[BEEF-vdW on rescaled rev-vdW-DF2 geometries] Si-terminated C49-TiSi2(021) surface with one Si atom 5.1 Å below it replaced by H, axes a < c < b, H sits at the side of the vacancy, whose formation is included (remark: the same calculation in rev-vdW-DF2 missed its lab check on pure metals; the real surface would probably be partly covered by its own adatoms): substitution energy (H taken from gaseous ½ H2, Si returned to solid Si) = 2.04 eV